Compound, Space group, System, Functional, Remark, Result
crystalline AlP (F-43m) containing 6.25 C_Al impurities per hundred Al sites (1.5×10²¹ cm⁻³), -, "neutral dopants arranged periodically, fixed undoped r2SCAN cell, without spin-orbit interaction", LAK on r²SCAN geometries, not checked against measurements, "ratio of doped to pristine conduction band velocity where EF would lie with one electron per dopant, corrected for the array's zone folding 0.80; retained spectral weight (unfolded conduction band, at the level for 1 electron/dopant) 63 %; C character of the conduction band at the Fermi level corresponding to one electron per dopant 14 %; projected weight of the undoped conduction band on the atom to be replaced, at the level one electron per dopant would reach 3.6 %"
"Si(100)-(2×1) with two H atoms per dimer, one at each end", -, "O atom (in Cl2OV; bonded to V) of the adsorbed product of the step Si-H* + VOCl3 → Si-VOCl2* + HCl, surface coverage 0.85 nm⁻²", r²SCAN ΔSCF on r²SCAN+rVV10 geometries, "its lab check passed, but had no case like this; the product may have lower forms; less sure, as electrons probably drifted into a level that the hole pulls down", "O 1s binding energy (referenced to the vacuum level of the adsorbate-free surface, calibrated to one measured line) 535.32 eV"
amorphous phase of In-Ga-Zn-O with 1:4:1 cation stoichiometry, -, "O atom (bonded to 1 In and 2 Ga; 2.42 Å from the defect) at interstitial H (charge -1; as H on metal; nearest metals Ga at 1.7 Å, Ga at 1.8 Å, Ga at 2.7 Å, Ga at 2.9 Å and Zn at 3.2 Å)", r2SCAN, "not checked against measurements; a learned potential made the glass; usually not the lowest form at this charge; without the cell's charged background, about 0.2 eV higher per unit of positive charge; with the core hole its sign may differ", initial-state ΔBE(O 1s) vs. the O mean in the defect-free film -0.27 eV; defect-induced initial-state shift in the O 1s binding energy of the same atom -0.33 eV
rutile GeO2, P4_2/mnm, "Cr on the Ge site (Cr_Ge), charge -1, spin 3/2, about D2h symmetry, nucleus: Cr with 6 O at 1.94 to 1.97 Å, part of the defect and with the most spin", HSE06, "transition-metal guests' couplings missed their lab check; the orbital term is left out, and may be large", isotropic component of the chromium-53 hyperfine tensor 30.2 MHz; b(⁵³Cr) (hyperfine convention A∥ = a_iso + 2b) 0.98 MHz
Ir, Fm-3m, "manganese impurity atom on the (111) facet, stepped (332) slab, no reconstruction, step type: B (close-packed, triangular microfacet), terrace width: 12.5 Å, coverage: 1 Mn per 8.1 Å of step, adatom site: terrace hcp", PBEsol, converged only to about 0.04 eV, work function change relative to the clean surface -0.69 eV
GaN with SiO2 films on its polar faces, -, N atom (bonded to 3 Ga at 1.91 Å; 0.0 Å from the defect's centre; 1.1 Å into the GaN from the interface at the N face (000-1) of GaN) at an N dangling bond (backed by three Ga) (charge 0; spin moment 1 μB; 1.1 Å into the GaN from the interface at the N face (000-1) of GaN) in a stack, HSE06, one small model of the interface, N IAO charge (ground state) -0.57 e
zinc-blende InP, -, "S–vacancy complex (S_P–V_In), charge 0, spin 1, about Cs symmetry, nucleus: P with 3 In at 2.55 to 2.56 Å, with the most spin, mean of 2 alike", DD-PBE0 on HSE06 geometries, the ground state is unsure; the isotropic part lacks core polarization, ³¹P Fermi contact hyperfine constant 102 MHz; ³¹P anisotropic hyperfine coupling constant b (A∥ = a + 2b) 111 MHz
amorphous In-Zn oxide (In:Zn = 5:1), -, "O atom (neighbours Zn at 1.97 Å (which has 4 O), In at 2.12 Å (6 O), In at 2.21 Å (6 O), In at 2.29 Å (3 O); 3.16 Å from the defect) at an O vacancy (charge 0; the missing O was bonded to 3 In; nearest metals In at 1.6 Å, In at 1.9 Å, In at 2.1 Å, In at 3.6 Å and In at 3.6 Å)", LAK with a full core hole on r²SCAN geometries, such values missed their lab check; a learned potential made the glass, "O K-edge XANES onset shift (same atom, with defect minus without) -0.22 eV; shift of the intensity-weighted mean energy of the O K-edge absorption vs. the same atom with the defect absent -0.09 eV"